Computed values

We ran r2SCAN on Bi12RuO20 (I23) and found that its pressure derivative of the band gap is 57.0 meV/GPa, its computed change in band gap per unit volumetric strain is -3.38 eV, its computed derivative of the smallest direct gap with respect to ln V is -3.84 eV and its modulus of hydrostatic compression is 59.3 GPa. We ran r2SCAN+rVV10 on CdC$_{2}$O$_{2}$N$_{2}$H$_{6}$I$_{2}$ (P-1, triclinic) and found that its pressure derivative of the band gap is -17.8 meV/GPa, its computed change in band gap per unit volumetric strain is 0.26 eV, its computed derivative of the smallest direct gap with respect to ln V is -1.57 eV and its modulus of hydrostatic compression is 14.4 GPa. When AgCrF$_{6}$ (P-1, triclinic) is calculated with r2SCAN+U, the pressure derivative of the band gap is -13.1 meV/GPa, the computed change in band gap per unit volumetric strain is 0.38 eV, the computed derivative of the smallest direct gap with respect to ln V is 0.19 eV, the slope of ln(magnetic moment) vs. ln(volume) is -0.10 and the modulus of hydrostatic compression is 28.9 GPa. When C$_{12}$H$_{12}$Na$_{2}$O$_{14}$Rb$_{2}$ (P-1, triclinic) is calculated with r2SCAN+rVV10, the pressure derivative of the band gap is -58.1 meV/GPa, the computed change in band gap per unit volumetric strain is 1.07 eV, the computed derivative of the smallest direct gap with respect to ln V is 0.92 eV and the modulus of hydrostatic compression is 18.4 GPa.